Simulation summary

## AlPt3Hf2 (R-3m, No. 166)
PBEsol results
density of states within about 0.2 eV of the Fermi level: 0.895 states/eV per atom
shear modulus (Hill average): 84.93 GPa
Young's modulus (Hill average): 224.9 GPa
elastic constant C11: 406.2 GPa
elastic constant C12: 133.0 GPa
elastic constant C13: 113.7 GPa

## Y3LaSb2Se2 (Pm, No. 6), biaxially strained by -1.5% in the (100) plane, cell otherwise fixed
r2SCAN results
density of states within about 0.2 eV of the Fermi level: 0.388 states/eV per atom
energy relative to the unstrained cell: 6.261 meV/atom
mean in-plane stress, positive in tension: -2.459 GPa

## MnNbAl (P63/mmc), on the lattice of TiNbAl
HSEsol results
remark: doubtful
density of states within about 0.2 eV of the Fermi level: 0.478 states/eV per atom

## Au5Lu (F-43m, No. 216)
AM05+U results
density of states within about 0.2 eV of the Fermi level: 0.491 states/eV per atom

## ordered Ba0.5Sr0.5F (R-3m, No. 166)
r2SCAN results
density of states within about 0.2 eV of the Fermi level: 0.246 states/eV per atom
mean Fermi velocity: 2.707 10⁵ m/s

## SrMgGa3 (I-4m2)
HSE12 results
density of states within about 0.2 eV of the Fermi level: 0.207 states/eV per atom
shear modulus (Hill average): 40.93 GPa
Young's modulus (Hill average): 96.58 GPa
elastic constant C11: 90.95 GPa
elastic constant C12: 30.96 GPa
elastic constant C13: 24.55 GPa

## WSeTe (C2/m, No. 12), biaxially strained by -3% in the (100) plane, cell otherwise fixed
optPBE-vdW results
density of states within about 0.2 eV of the Fermi level: 0.289 states/eV per atom
energy relative to the unstrained cell: 28.72 meV/atom
mean in-plane stress, positive in tension: -6.247 GPa

## BiLa2Sb2 (Immm, No. 71)
HSE06 results
density of states within about 0.2 eV of the Fermi level: 0.446 states/eV per atom

## In3BP3Sb (P3m1), on the lattice of Ga3BP3Sb
N12 results
density of states within about 0.2 eV of the Fermi level: 0.210 states/eV per atom

## RuRh2Ta (P4/mmm, No. 123), lattice fixed to that of TaRh2Ni
optB88-vdW results
density of states within about 0.2 eV of the Fermi level: 0.782 states/eV per atom
mean Fermi velocity: 4.801 10⁵ m/s

## Ti2AgNiAl2 (P-6m2)
r2SCAN results
density of states within about 0.2 eV of the Fermi level: 0.918 states/eV per atom
Drude plasma energy (mean over directions): 4.225 eV
Drude plasma energy (in the basal plane): 2.471 eV
Drude plasma energy (along c): 6.429 eV
resistivity times mean free path, ρλ (mean over directions): 9.922 10⁻¹⁶ Ω m²
resistivity times mean free path, ρλ (in the basal plane): 27.35 10⁻¹⁶ Ω m²

## WCaF6 (Fm-3m, No. 225)
r2SCAN results
remark: doubtful: the average over energy may be far from the value at the Fermi level itself, and can even change the other way
density of states within about 0.2 eV of the Fermi level: 1.869 states/eV per atom

## MoB2 (Pmmn, No. 59)
r2SCAN results
density of states within about 0.2 eV of the Fermi level: 0.191 states/eV per atom
Drude plasma energy (mean over directions): 4.046 eV
resistivity times mean free path, ρλ (mean over directions): 19.11 10⁻¹⁶ Ω m²

## LaHf2Ni (P4/mmm)
optB86b-vdW results
density of states within about 0.2 eV of the Fermi level: 1.222 states/eV per atom

## CoHfGe2 (P4/nmm, No. 129)
mBEEF results
density of states within about 0.2 eV of the Fermi level: 0.411 states/eV per atom

## Al4Rh3Ru (P4/mmm, No. 123), lattice fixed to that of RuCo3Al4
PBEsol results
density of states within about 0.2 eV of the Fermi level: 0.189 states/eV per atom